Calculations on the reaction O-[C4H12NSi]* + Hf(NMe2)4 → O-Hf(NMe2)3* + [C4H12NSi]NMe2 (Hf(NMe2)4 = tetrakis(dimethylamido)hafnium) at a full inhibitor layer of bis(dimethylamino)dimethylsilane (bound by SiMe2(NMe2)2 + H* → SiC4H12N* + C2H7N; 1.8 per nm²) on a-Al$_2$O$_3$ (7.2 OH/nm²) (1.11 nm² cell) with r2SCAN+rVV10 (remark: not checked against measurements; one patch of a glass that a learned potential made; the slab has a lower form) yield an energy change of reaction from isolated reactants to adsorbed products of 0.63 eV and an overall reaction energy, separated reactants to separated products of -0.36 eV.
With r2SCAN, we obtain for a pair made of the hydrogen interstitial and the oxygen self-interstitial in InGaZnO$_4$ in P2/m (Ga and Zn ordered in rows, charge +1, C1 symmetry, local vibrational mode: the 2nd highest of 4, a bend or wag of H across its bond to O) a harmonic frequency of 1055 cm⁻¹, a harmonic LVM frequency ω after D-for-H substitution at the defect of 770 cm⁻¹ and a harmonic vibrational frequency with ¹⁸O substituted for ¹⁶O at an O site 0.99 Å from the defect H atom of 1053 cm⁻¹.